DFT results

Cu₃AuBr₄ (space group I4/mmm, tetragonal)
functional: PBE
remark: doubtful
electronic density of states near the Fermi level (within about 0.2 eV): 0.214 states/eV per atom

ScVSi₂ (space group Pmc2₁, orthorhombic), +4.5% uniaxial strain parallel to [001]
functional: PBEsol
electronic density of states near the Fermi level (within about 0.2 eV): 0.431 states/eV per atom
ΔE vs. the undeformed cell: 12.28 meV/atom
uniaxial tensile stress (negative in compression): 5.722 GPa

Sb (antimony) (space group Pm-3m, cubic), at a pressure of 8 GPa
functional: r2SCAN
remark: doubtful
electronic density of states near the Fermi level (within about 0.2 eV): 0.402 states/eV per atom

FePd (iron palladium) (space group Pm-3m, cubic), at a pressure of 1.5 GPa
functional: LDA
remark: not the ground state
electronic density of states near the Fermi level (within about 0.2 eV): 1.492 states/eV per atom
mean Fermi velocity ⟨v_F⟩: 2.673 10⁵ m/s
DOS spin polarization near E_F: -87.18 %
largest single-site spin moment (m_max): 2.851 Bohr magnetons
measured: FePd (P4/mmm) at ambient pressure: ordered moment = 2.9 μB (for Fe, neutron diffraction)